Simulation summary

When the Ba-Ni-Li compound BaNi3Li2 (P6/mmm) is calculated with HSE12s, the density of states within about 0.2 eV of the Fermi energy is 0.229 states/eV per atom.
When In2SnTe5 (indium tin telluride) (P1) is calculated with HSE (remark: doubtful: it includes the strain energy of another functional's geometry), the enthalpy of formation is -0.26 eV/atom.
When Cs4Sn3PbSb4 (P3m1) (-2.4% biaxial strain in the (10-10) plane) is calculated with GGA-PBEsol, the volume is 39.2 Å³/atom.
We ran DFT-LDA on CdN6 (cadmium nitride) (C2) (uniaxial strain ∥ [100]: +1.2%) and found that its volume is 12.7 Å³/atom.